Calculated properties

Calculations on Ir3Co (space group Imm2, #44) with DFT (r2SCAN) yield a net moment of 0.8 μB/atom.
Calculations on TlIrCrO6 (space group P312) with hybrid DFT (HSE06) (remark: doubtful) yield a largest spin moment on one atom of 2.370 μB.
With DFT (r2SCAN), we obtain for a (110) slab of Mn2CoZn (space group F-43m, #216) (t_film = 4.0 Å) (remark: doubtful) a density of states within about 0.2 eV of the Fermi level of 0.711 states/eV per atom and a spin polarisation near the Fermi level of -41.00 %.
Calculations on HfCoSi (space group P4/nmm, #129) with hybrid DFT (HSE06) yield a calculated band gap of 0.0 eV.